Simulation summary

crystal	symmetry	theory	bulk modulus [GPa]
Sc3Au2	P4/mbm	r²SCAN	99
Zr2FeAl3	R-3m	r²SCAN	122
HfTiCAs	P63mc	r²SCAN	177
Te3Tm2	Fddd	r2SCAN+rVV10	38
RuS6Ti3	R-3	r²SCAN	95
SrPtZn2Al	Imm2	r²SCAN	72
Zn3(AsO4)2·8H2O	C2/m	r2SCAN+rVV10	51
C2H7GdO8S	P-1	r2SCAN+rVV10	53
C2Nb4SZn	P-6m2	r²SCAN	178
AsRh2Sn	P2_1/m	r²SCAN	155
CaAuSb	P63mc	r²SCAN	50
CrGe	P2_13	r²SCAN	75
Be3F9RbZn	P-6c2	r²SCAN	53
Cr2Ni6Pd	C2/m	r²SCAN	189
Sr5Au2Bi	I4/mcm	r²SCAN	30
V2Pd3	I4/mmm	r²SCAN	157
FeRu6Ta5	Immm	r²SCAN	259
Cu2InSe3	Cc	r²SCAN	66
Ruddlesden–Popper Li2Nb2O7Sr	I4/mmm	r²SCAN	115
AgCaMgSr	F-43m	r²SCAN	27
ErZn2	Imma	r²SCAN	78
InAl2N3	Cmc21	r²SCAN	186
Ge2HfO6	C2/c	r²SCAN	90
CoF6Sr2	P2_1/c	r2SCAN+U	44